DFT results

MACE-MPA-0 (machine-learned potential) run on Zr₃Ni₄Sb₂As₂ (I4̄2m) finished: frequency of the lowest Γ-point optical mode (negative values denote imaginary frequencies) = 105.3 1/cm
DFT (r2SCAN) run on elemental silicon-II (remark: doubtful: it includes the strain energy of another functional's geometry) finished: relative total energy (Pm3̄m phase taken as zero) = -38.32 meV atom⁻¹
MACE-MPA-0 (machine-learned potential) run on Ta₂RuPt (Cmmm), uniaxial [001] strain of -0.8% (remark: doubtful) finished: volume per atom = 16 Å3/atom
OFR2 run on ScRu₂P₂ (I4/mmm) finished: E_form = -0.9 eV/atom